First-principles data

DFT (r2SCAN) gives an H atom (of a hydroxyl; nearest O at 0.990 and 1.85 Å; its O has In at 2.18 Å (which has 5 O), In at 2.20 Å (5 O), Zn at 2.45 Å (4 O)) at an O vacancy holding two H (charge +2; as one H on metal and a hydroxyl; the missing O was bonded to 2 In and 2 Ga; nearest metals Ga at 1.8 Å, In at 2.0 Å, Ga at 2.4 Å, In at 2.6 Å and In at 3.7 Å) in InGaZnO4 quenched into the amorphous state at 270 K ps⁻¹ (remark: such values missed their lab check, which had only other elements; a learned potential made the glass) a quadrupole coupling C_Q of ²H of 0.222 MHz and a field-gradient asymmetry η of 0.02.